When a neutral missing Mn atom in Co3Fe4Mn (R-3m) (32-atom host supercell, chemical potentials taken from the elemental phases) is calculated with SevenNet-0 (machine-learned potential), the formation enthalpy is 0.88 eV. When Mo substituting for Bi in Cu3BiS4 (Pmn21) (1 in 4) is calculated with DFT-PBEsol, the electronic DOS in a window of about ±0.4 eV centered on the Fermi energy is 0.527 states/eV per atom. We ran DFT-PBEsol on an Al2In4Sr3(0 1 0) slab (C2/m) (4.9 Å thick) and found that its surface energy per unit area is 0.75 J m-2. We ran DFT (r2SCAN) on CoIr2 (C2/m) and found that its calculated band gap is 0.00 eV. We ran DFT-PBEsol on substitutional vanadium on the Mo site in Mo2CSi (P-6m2) (1 of 18 replaced) and found that its substitution energy E_sub is -0.21 eV. When substitutional Y on the Sn site in alpha-SnO (1 of 16 replaced) is calculated with rVV10, the electronic DOS in a window of about ±0.4 eV centered on the Fermi energy is 0.120 states/eV per atom. We ran DFT (LDA) on a Hg2CdSe2Te(1 0 0) slab (Cmc2_1) (13.2 Å thick) and found that its IP is 5.41 eV. When RhCaSb2 (R3m) is calculated with r²SCAN+rVV10, the electronic DOS in a window of about ±0.2 eV centered on the Fermi energy is 0.383 states/eV per atom and the average Fermi velocity is 5.252 10⁵ m/s.